Calculations on Au_i in 3C-silicon carbide (charge +1, no free-carrier scattering, 1e20 defects/cm³) with HSE06 (partly with r2SCAN force constants) + T-matrix and Boltzmann transport (remark: the same calculation in r2SCAN missed its lab check on dopants that give free carriers; the defect's scattering is probably a little low; from a small supercell, whose images affect the defect strongly) yield a mean phonon-defect scattering rate τ⁻¹ at 2 THz from the force-constant perturbation VK alone of 0.11 ns⁻¹, a mean phonon-defect scattering rate τ⁻¹ at 3 THz from the force-constant perturbation VK alone of 0.73 ns⁻¹, a mean phonon-defect scattering rate τ⁻¹ at 4 THz from the force-constant perturbation VK alone of 3.2 ns⁻¹, a mean phonon-defect scattering rate τ⁻¹ at 6 THz from the force-constant perturbation VK alone of 39 ns⁻¹, a mean phonon-defect scattering rate τ⁻¹ at 8 THz from the force-constant perturbation VK alone of 170 ns⁻¹ and a mean phonon-defect scattering rate τ⁻¹ at 12 THz from the force-constant perturbation VK alone of 210 ns⁻¹.

Calculations on Cl_O in beta-gallium oxide (space group C2/m) (threefold (two octahedral Ga neighbors) O site, charge +1, no free-carrier scattering, 1e20 defects/cm³) with HSE06 (partly with r2SCAN force constants) + T-matrix and Boltzmann transport (remark: the same calculation in r2SCAN missed its lab check on dopants that give free carriers; the defect's scattering is probably a little low; the longest shear waves are probably too slow) yield a mean phonon-defect scattering rate τ⁻¹ at 1 THz from the force-constant perturbation VK alone of 0.16 ns⁻¹.

With r2SCAN + T-matrix and Boltzmann transport, we obtain for O on C's site in C (space group Fd-3m) (neutral, 2 unpaired electrons, 1e20 defects/cm³) (remark: this method missed its lab check; leaves out scattering by the defect's spin or reorientation) a mean phonon-defect scattering rate τ⁻¹ at 4 THz from the force-constant perturbation VK alone of 0.27 ns⁻¹, a mean phonon-defect scattering rate τ⁻¹ at 6 THz from the force-constant perturbation VK alone of 1.5 ns⁻¹, a mean phonon-defect scattering rate τ⁻¹ at 8 THz from the force-constant perturbation VK alone of 6.0 ns⁻¹, a mean phonon-defect scattering rate τ⁻¹ at 12 THz from the force-constant perturbation VK alone of 65 ns⁻¹, a mean phonon-defect scattering rate τ⁻¹ at 16 THz from the force-constant perturbation VK alone of 150 ns⁻¹ and a mean phonon-defect scattering rate τ⁻¹ at 24 THz from the force-constant perturbation VK alone of 100 ns⁻¹.

Calculations on interstitial Ni in diamond cubic Si (space group Fd-3m) (neutral, 1e20 defects/cm³) with PBEsol (partly with r2SCAN force constants) + T-matrix and Boltzmann transport (remark: the same calculation in r2SCAN missed its lab check; rough, as an atom is too loosely held to be harmonic) yield a mean phonon-defect scattering rate τ⁻¹ at 1 THz from the force-constant perturbation VK alone of 0.036 ns⁻¹, a mean phonon-defect scattering rate τ⁻¹ at 1.5 THz from the force-constant perturbation VK alone of 0.22 ns⁻¹, a mean phonon-defect scattering rate τ⁻¹ at 2 THz from the force-constant perturbation VK alone of 0.92 ns⁻¹, a mean phonon-defect scattering rate τ⁻¹ at 3 THz from the force-constant perturbation VK alone of 35 ns⁻¹, a mean phonon-defect scattering rate τ⁻¹ at 4 THz from the force-constant perturbation VK alone of 65 ns⁻¹ and a mean phonon-defect scattering rate τ⁻¹ at 6 THz from the force-constant perturbation VK alone of 76 ns⁻¹.

Calculations on a vanadium-for-Al substitution in aluminum nitride (charge +2, no free-carrier scattering, 1e20 defects/cm³) with r2SCAN + T-matrix and Boltzmann transport (remark: this method missed its lab check on dopants that give free carriers; the defect's scattering is probably a little low) yield a mean phonon-defect scattering rate τ⁻¹ at 2 THz from the force-constant perturbation VK alone of 0.15 ns⁻¹, a mean phonon-defect scattering rate τ⁻¹ at 3 THz from the force-constant perturbation VK alone of 0.72 ns⁻¹, a mean phonon-defect scattering rate τ⁻¹ at 4 THz from the force-constant perturbation VK alone of 2.1 ns⁻¹, a mean phonon-defect scattering rate τ⁻¹ at 6 THz from the force-constant perturbation VK alone of 9.9 ns⁻¹, a mean phonon-defect scattering rate τ⁻¹ at 8 THz from the force-constant perturbation VK alone of 44 ns⁻¹ and a mean phonon-defect scattering rate τ⁻¹ at 12 THz from the force-constant perturbation VK alone of 80 ns⁻¹.

Calculations on Ni_Al in alpha-alumina (charge -1, 2 unpaired electrons, no free-carrier scattering, 1e20 defects/cm³) with r2SCAN + T-matrix and Boltzmann transport (remark: this method missed its lab check on dopants that give free carriers; the defect's scattering is probably a little low; leaves out scattering by the defect's spin or reorientation) yield a mean phonon-defect scattering rate τ⁻¹ at 2 THz from the force-constant perturbation VK alone of 0.065 ns⁻¹, a mean phonon-defect scattering rate τ⁻¹ at 3 THz from the force-constant perturbation VK alone of 0.34 ns⁻¹, a mean phonon-defect scattering rate τ⁻¹ at 4 THz from the force-constant perturbation VK alone of 1.2 ns⁻¹, a mean phonon-defect scattering rate τ⁻¹ at 6 THz from the force-constant perturbation VK alone of 9.0 ns⁻¹, a mean phonon-defect scattering rate τ⁻¹ at 8 THz from the force-constant perturbation VK alone of 26 ns⁻¹ and a mean phonon-defect scattering rate τ⁻¹ at 12 THz from the force-constant perturbation VK alone of 74 ns⁻¹.